rhombohedral Ti3VO6 [R3, No. 146] by SCAN → V/N 10.3 Å3/atom
rhombohedral Mo3S7Br4 [R-3m, No. 166] by r2SCAN+D4 → V/N 28.1 Å3/atom
orthorhombic GeNb2Mo2S8 [Imm2, No. 44] by r2SCAN+rVV10 → V/N 18.5 Å3/atom
La2MgSnO6 [P21/c] by DFT (r2SCAN) → V/N 13.0 Å3/atom
cubic HfFeSb [F-43m, No. 216] by DFT (r2SCAN) → V/N 19.1 Å3/atom
Ca3CdO4 [C2/m] by hybrid DFT (HSE06) → V/N 13.6 Å3/atom
orthorhombic Rb3CrSe4 [Pnma, No. 62] by r2SCAN+rVV10 → V/N 32.5 Å3/atom
tetragonal La4Zn3O4TeSe2S2 [I-4m2, No. 119] by HSEsol → V/N 20.5 Å3/atom
triclinic Cs2Sb2TeS3 [P-1, No. 2] by r2SCAN+rVV10 → V/N 34.4 Å3/atom
BaTa2O6 [P4/m] by DFT (r2SCAN) → V/N 13.9 Å3/atom
cubic Ti3Zn3C [Fd-3m, No. 227] by DFT (r2SCAN) → V/N 13.6 Å3/atom
rhombohedral HfNi6InGa6 [R-3m, No. 166] by r2SCAN+rVV10 → V/N 14.2 Å3/atom
tetragonal Pd4Pb [I4/m, No. 87] by DFT (r2SCAN) → V/N 16.4 Å3/atom
Na3LiGa3Ge3O12(OH) [R3c] by DFT (r2SCAN) → V/N 15.1 Å3/atom
tetragonal Ba4Lu2ScHO7I2 [I4mm, No. 107] by DFT (r2SCAN) → V/N 20.4 Å3/atom
CoAsO4 [I41md] by r2SCAN+U → V/N 8.9 Å3/atom